Simulation summary

monoclinic HfO$_2$, $\mathrm{Zr_{Hf}}$-$\mathrm{Ta_{Hf}}$ pair by DFT-HSE06 → magnetic moment (q = +1) 0 μB, magnetic moment (q = 0) 1 μB, magnetic moment (q = -1) 2 μB
sapphire (Al$_2$O$_3$), $\mathrm{Sn_{Al}}$ by DFT-HSE06 → magnetic moment (q = +1) 0 μB, magnetic moment (q = -1) 0 μB
4H-SiC in P6$_3$mc, $\mathrm{Sc_{Si}}$-$\mathrm{C_{Si}}$ pair by DFT-HSE06 → magnetic moment (q = +1) 0 μB, magnetic moment (q = 0) 1 μB, magnetic moment (q = -1) 0 μB